{"formula": "α-SrTa2O6", "case": "electrons", "xc": "r2SCAN + spin-orbit coupling", "maximum PF/τ at 300 K [×10¹⁰ W/(m K² s)]": 7.3, "maximum PF/τ at 600 K [×10¹⁰ W/(m K² s)]": 23, "maximum PF/τ at 900 K [×10¹⁰ W/(m K² s)]": 39}
{"formula": "GeAs2Se4", "sg": "R-3m, #166", "case": "holes", "xc": "HSE06 + spin-orbit coupling", "maximum PF/τ at 300 K [×10¹⁰ W/(m K² s)]": 36, "maximum PF/τ at 600 K [×10¹⁰ W/(m K² s)]": 78, "maximum PF/τ at 900 K [×10¹⁰ W/(m K² s)]": 100}
{"formula": "chalcopyrite CuGaSe2", "case": "holes", "xc": "r2SCAN + spin-orbit coupling", "remark": "The undoped crystal's own electrons and holes change the coefficient by 10 μV/K or more up to 10¹⁸ per cm³ at 600 K and up to 10¹⁹ at 900 K, and the second set's often at heavier doping and lower temperature too. Those values, of which some even have their sign reversed, hang on the gap, and on giving electrons and holes the same relaxation time. r2SCAN usually makes a gap too narrow. HSE06 gives these bands a gap of 1.30 eV", "highest power factor normalised by the relaxation time at 300 K with a Seebeck coefficient of magnitude no less than 100 microvolts per K [×10¹⁰ W/(m K² s)]": 11}
{"formula": "LiSrSb", "sg": "Pnma", "case": "electrons", "xc": "r2SCAN + spin-orbit coupling", "remark": "The undoped crystal's own electrons and holes change the coefficient by 10 μV/K or more up to 10¹⁸ per cm³ at 900 K, and the second set's often at heavier doping and lower temperature too. Those values hang on the gap, and on giving electrons and holes the same relaxation time. r2SCAN usually makes a gap too narrow. HSE06 gives these bands a gap of 1.01 eV", "maximum PF/τ at 300 K [×10¹⁰ W/(m K² s)]": 10, "maximum PF/τ at 600 K [×10¹⁰ W/(m K² s)]": 30, "maximum PF/τ at 900 K [×10¹⁰ W/(m K² s)]": 51}